CH3OH adsorbed on Ir(111) precovered with 3.9 CO per nm², 1.03 nm² cell
functional: rev-vdW-DF2
Bader net charge Q$_{ads}$: 0.10 e
work function change upon adsorption, ΔΦ: -0.61 eV
upper end of the adsorbate's harmonic vibrational spectrum: 3546 cm⁻¹